Computed values

* C<sub>2</sub>H<sub>7</sub>N<sub>7</sub> (space group Pnma, No. 62): r2SCAN+rVV10 shear modulus μ 6.1 GPa, Young's modulus of elasticity 16.1 GPa, Poisson ratio 0.32, density ρ 1.40 g/cm3, bulk modulus under hydrostatic loading 12.0 GPa, Ranganathan–Ostoja-Starzewski anisotropy index 7.4
* La<sub>5</sub>Ni<sub>2</sub>Pd<sub>5</sub> (space group C2/m, No. 12): r2SCAN shear modulus μ 15.4 GPa, Young's modulus of elasticity 43.4 GPa, Poisson ratio 0.41, density ρ 8.10 g/cm3, bulk modulus under hydrostatic loading 77.0 GPa, Ranganathan–Ostoja-Starzewski anisotropy index 1.1
* KAlH<sub>4</sub>P<sub>4</sub>O<sub>14</sub> (space group P-1, No. 2): r2SCAN+rVV10 shear modulus μ 28.7 GPa, Young's modulus of elasticity 70.5 GPa, Poisson ratio 0.23, density ρ 2.66 g/cm3, bulk modulus under hydrostatic loading 39.0 GPa, Ranganathan–Ostoja-Starzewski anisotropy index 2.3
* V<sub>8</sub>W<sub>3</sub>Al (space group R3m, No. 160): r2SCAN shear modulus μ 73.8 GPa, Young's modulus of elasticity 199 GPa, Poisson ratio 0.35, density ρ 9.75 g/cm3, bulk modulus under hydrostatic loading 217 GPa, Ranganathan–Ostoja-Starzewski anisotropy index 0.12
* YAg2SbSe4 (space group P2/m): r2SCAN shear modulus μ 20.0 GPa, Young's modulus of elasticity 54.2 GPa, Poisson ratio 0.35, density ρ 6.42 g/cm3, bulk modulus under hydrostatic loading 61.0 GPa, Ranganathan–Ostoja-Starzewski anisotropy index 0.78
* BaLa<sub>4</sub>Ag<sub>5</sub> (space group P4/mmm, No. 123): r2SCAN shear modulus μ 16.8 GPa, Young's modulus of elasticity 45.0 GPa, Poisson ratio 0.34, density ρ 7.09 g/cm3, bulk modulus under hydrostatic loading 47.4 GPa, Ranganathan–Ostoja-Starzewski anisotropy index 0.21
* Co<sub>4</sub>Ga (space group P-1, No. 2): r2SCAN shear modulus μ 66.4 GPa, Young's modulus of elasticity 178 GPa, Poisson ratio 0.34, density ρ 8.90 g/cm3, bulk modulus under hydrostatic loading 183 GPa, Ranganathan–Ostoja-Starzewski anisotropy index 5.1
* Sr<sub>8</sub>AgGa<sub>2</sub> (space group C2/m, No. 12): r2SCAN shear modulus μ 10.6 GPa, Young's modulus of elasticity 26.6 GPa, Poisson ratio 0.26, density ρ 3.68 g/cm3, bulk modulus under hydrostatic loading 17.6 GPa, Ranganathan–Ostoja-Starzewski anisotropy index 1.1
* Dy<sub>4</sub>B<sub>6</sub>O<sub>15</sub> (space group C2/c, No. 15): r2SCAN shear modulus μ 89.7 GPa, Young's modulus of elasticity 229 GPa, Poisson ratio 0.28, density ρ 6.69 g/cm3, bulk modulus under hydrostatic loading 171 GPa, Ranganathan–Ostoja-Starzewski anisotropy index 0.38
* Rb<sub>3</sub>ZnNi<sub>2</sub>F<sub>9</sub> (space group P-3m1, No. 164): r2SCAN+U shear modulus μ 44.9 GPa, Young's modulus of elasticity 115 GPa, Poisson ratio 0.28, density ρ 4.95 g/cm3, bulk modulus under hydrostatic loading 84.9 GPa, Ranganathan–Ostoja-Starzewski anisotropy index 0.00
* Ba<sub>2</sub>RhAgN (space group P4/mmm, No. 123): r2SCAN+rVV10 shear modulus μ 29.9 GPa, Young's modulus of elasticity 77.5 GPa, Poisson ratio 0.30, density ρ 6.68 g/cm3, bulk modulus under hydrostatic loading 58.5 GPa, Ranganathan–Ostoja-Starzewski anisotropy index 2.5
* SrLaIn<sub>6</sub> (space group P4/mmm, No. 123): r2SCAN shear modulus μ 26.6 GPa, Young's modulus of elasticity 66.7 GPa, Poisson ratio 0.25, density ρ 6.91 g/cm3, bulk modulus under hydrostatic loading 45.1 GPa, Ranganathan–Ostoja-Starzewski anisotropy index 0.11
* SrCuGaF<sub>6</sub> (space group C2, No. 5): r2SCAN shear modulus μ 16.9 GPa, Young's modulus of elasticity 46.3 GPa, Poisson ratio 0.37, density ρ 4.30 g/cm3, bulk modulus under hydrostatic loading 54.3 GPa, Ranganathan–Ostoja-Starzewski anisotropy index 3.1
* PtGeTe (space group P2<sub>1</sub>3, No. 198): r2SCAN shear modulus μ 74.2 GPa, Young's modulus of elasticity 185 GPa, Poisson ratio 0.25, density ρ 10.5 g/cm3, bulk modulus under hydrostatic loading 121 GPa, Ranganathan–Ostoja-Starzewski anisotropy index 0.22
* Ti5C4O (space group R-3m): r2SCAN shear modulus μ 170 GPa, Young's modulus of elasticity 416 GPa, Poisson ratio 0.22, density ρ 4.99 g/cm3, bulk modulus under hydrostatic loading 248 GPa, Ranganathan–Ostoja-Starzewski anisotropy index 0.04
* LaYInAl (space group F-43m): r2SCAN shear modulus μ 29.0 GPa, Young's modulus of elasticity 74.3 GPa, Poisson ratio 0.28, density ρ 5.64 g/cm3, bulk modulus under hydrostatic loading 57.0 GPa, Ranganathan–Ostoja-Starzewski anisotropy index 3.2
* NbPtB (space group Cmcm): r2SCAN shear modulus μ 134 GPa, Young's modulus of elasticity 346 GPa, Poisson ratio 0.29, density ρ 13.1 g/cm3, bulk modulus under hydrostatic loading 273 GPa, Ranganathan–Ostoja-Starzewski anisotropy index 1.3
* PrNiZn (space group P-62m, No. 189): r2SCAN shear modulus μ 28.5 GPa, Young's modulus of elasticity 76.5 GPa, Poisson ratio 0.34, density ρ 7.62 g/cm3, bulk modulus under hydrostatic loading 80.8 GPa, Ranganathan–Ostoja-Starzewski anisotropy index 0.42
* Ca4In3Ge (space group Pmm2): r2SCAN shear modulus μ 21.8 GPa, Young's modulus of elasticity 54.9 GPa, Poisson ratio 0.26, density ρ 4.09 g/cm3, bulk modulus under hydrostatic loading 37.6 GPa, Ranganathan–Ostoja-Starzewski anisotropy index 1.4
* CaIn2P2 (space group R-3m): r2SCAN+rVV10 shear modulus μ 39.3 GPa, Young's modulus of elasticity 97.3 GPa, Poisson ratio 0.24, density ρ 4.49 g/cm3, bulk modulus under hydrostatic loading 62.0 GPa, Ranganathan–Ostoja-Starzewski anisotropy index 0.49
* Zr<sub>2</sub>Mo<sub>2</sub>C<sub>3</sub> (space group C2/m, No. 12): r2SCAN shear modulus μ 115 GPa, Young's modulus of elasticity 294 GPa, Poisson ratio 0.27, density ρ 7.40 g/cm3, bulk modulus under hydrostatic loading 212 GPa, Ranganathan–Ostoja-Starzewski anisotropy index 1.0
* BaCaMgAl (space group F-43m, No. 216): r2SCAN shear modulus μ 16.1 GPa, Young's modulus of elasticity 40.1 GPa, Poisson ratio 0.24, density ρ 2.87 g/cm3, bulk modulus under hydrostatic loading 25.8 GPa, Ranganathan–Ostoja-Starzewski anisotropy index 2.1
* Y<sub>5</sub>Sn<sub>11</sub> (space group Immm, No. 71): r2SCAN shear modulus μ 35.5 GPa, Young's modulus of elasticity 89.7 GPa, Poisson ratio 0.26, density ρ 6.95 g/cm3, bulk modulus under hydrostatic loading 62.2 GPa, Ranganathan–Ostoja-Starzewski anisotropy index 0.54
* calcium squarate (space group I4<sub>1</sub>/amd, No. 141): r2SCAN shear modulus μ 18.8 GPa, Young's modulus of elasticity 51.5 GPa, Poisson ratio 0.37, density ρ 2.08 g/cm3, bulk modulus under hydrostatic loading 65.0 GPa, Ranganathan–Ostoja-Starzewski anisotropy index 9.4